First-principles data

## Ba$_{2}$SrIn$_{2}$O$_{6}$(101) (space group I4/mmm)
DFT-r2SCAN results
surface energy γ: 0.85 J/m^2

## Sr$_{7}$ZnAl$_{12}$O$_{24}$Se$_{2}$(11$\bar{2}$3) (space group R3m)
DFT-r2SCAN results
remark: perhaps lowered by a distortion
surface energy γ: 1.37 J/m^2

## MgZn$_{2}$S$_{3}$(010) (space group Cc)
DFT-r2SCAN results
surface energy γ: 0.58 J/m^2

## NbGaGe(010) (space group Cmcm)
DFT-r2SCAN results
surface energy γ: 1.16 J/m^2

## TmAuAl2 (space group Cmcm), (132) surface
DFT-r2SCAN results
surface energy γ: 1.37 J/m^2

## MgAs$_{4}$(113) (space group P4$_{1}$2$_{1}$2)
r²SCAN+rVV10 results
remark: may be polar
surface energy γ: 0.88 J/m^2

## YZr$_{4}$N$_{4}$(101) (space group C2/m)
DFT-r2SCAN results
surface energy γ: 1.46 J/m^2

## La$_{2}$Co$_{2}$Ge$_{2}$C(001) (space group C2/m)
DFT-r2SCAN results
surface energy γ: 0.84 J/m^2

## Y$_{4}$Ga$_{2}$O(010) (space group P2$_{1}$/m)
DFT-r2SCAN results
surface energy γ: 1.15 J/m^2

## YZr$_{2}$N$_{3}$(01$\bar{1}$3) (space group P$\bar{3}$m1)
r²SCAN+rVV10 results
surface energy γ: 2.04 J/m^2

## Ti$_{8}$C$_{2}$N$_{3}$(20$\bar{1}$) (space group C2/m)
DFT-r2SCAN results
surface energy γ: 1.97 J/m^2

## GeTe$_{3}$(011) (space group Pmm2)
r²SCAN+rVV10 results
surface energy γ: 0.36 J/m^2

## YCuAs$_{2}$(103) (space group P4/nmm)
DFT-r2SCAN results
surface energy γ: 0.99 J/m^2

## Fe$_{2}$B$_{2}$O$_{5}$(10$\bar{1}$) (space group P$\bar{1}$)
r²SCAN+U results
surface energy γ: 0.58 J/m^2

## ZnBeO$_{2}$(110) (space group Pna2$_{1}$)
DFT-r2SCAN results
surface energy γ: 1.31 J/m^2

## orthorhombic perovskite KNbO$_{3}$(031)
DFT-r2SCAN results
surface energy γ: 0.96 J/m^2

## PbZn$_{31}$O$_{16}$Se$_{16}$(210) (space group C2)
DFT-r2SCAN results
surface energy γ: 0.50 J/m^2

## ordered HgSe$_{0.5}$S$_{0.5}$(110) (space group P$\bar{4}$m2)
DFT-r2SCAN results
surface energy γ: 0.15 J/m^2

## LaCoSb$_{2}$(112) (space group P4/nmm)
DFT-r2SCAN results
surface energy γ: 0.90 J/m^2

## Hf$_{3}$C$_{2}$N(10$\bar{1}$3) (space group P$\bar{3}$m1)
DFT-PBEsol results
surface energy γ: 2.24 J/m^2

## YPtAs(10$\bar{1}$4) (space group P6$_{3}$/mmc)
DFT-r2SCAN results
surface energy γ: 1.10 J/m^2

## Lu3Pd (space group Pnma), (021) surface
DFT-r2SCAN results
surface energy γ: 1.25 J/m^2

## Mg$_{7}$Si$_{8}$O$_{22}$(O$_{2}$) (space group C2/m), (100) facet
DFT-r2SCAN results
remark: perhaps lowered by a distortion
surface energy γ: 1.25 J/m^2

## pyrochlore Cd$_{2}$Ru$_{2}$O$_{7}$(111)
DFT-r2SCAN results
remark: may be polar
surface energy γ: 1.23 J/m^2

## Hf$_{5}$Al$_{3}$C(10$\bar{1}$0) (space group P6$_{3}$/mcm)
DFT-r2SCAN results
surface energy γ: 1.86 J/m^2

## Li8Ag5 (space group I-43m), (100) surface
DFT-r2SCAN results
surface energy γ: 0.66 J/m^2

## Hf$_{5}$OsSb$_{2}$(100) (space group I4/mcm)
DFT-r2SCAN results
surface energy γ: 1.26 J/m^2

## Ti3GeN2 (space group P63/mmc), (10-10) surface
DFT-PBEsol results
surface energy γ: 1.71 J/m^2

## TbMgGa$_{3}$(131) (space group Cmcm)
DFT-r2SCAN results
surface energy γ: 1.00 J/m^2

## AgHg2InS4 (space group I-42m), (101) surface
r²SCAN+rVV10 results
surface energy γ: 0.41 J/m^2

## GeAs$_{4}$S$_{8}$(210) (space group F$\bar{4}$3m)
r²SCAN+rVV10 results
surface energy γ: 0.21 J/m^2

## Ti4Nb3Mo2 (space group P-1), (012) surface
DFT-PBEsol results
surface energy γ: 2.44 J/m^2